non-crystalline InGaZnO<sub>4</sub>, O atom (bonded to 2 Ga and 2 Zn; to 1 In, 2 Ga and 2 Zn without the defect; 2.69 Å from the defect) at an O vacancy holding one H (charge -1; as H on metal; the missing O was bonded to 1 In and 3 Ga; nearest metals Ga at 2.0 Å, Ga at 2.2 Å, Ga at 2.5 Å, In at 2.5 Å and In at 2.9 Å) | LAK on r²SCAN geometries (remark: such values missed their lab check; a learned potential made the glass; metals trap two of the electrons, and in HSE06 such forms are almost never as stable as charge +1) | oxygen-17 quadrupolar coupling C_Q -2.19 MHz